Calculated properties

When Li2CoCl4 (#65) (-4.5% (001) biaxial strain) is calculated with r2SCAN meta-GGA, the calculated E_gap is 1.35 eV.
When CaH2GeO4 (#122) (under 9 GPa) is calculated with LAK, the calculated E_gap is 5.48 eV.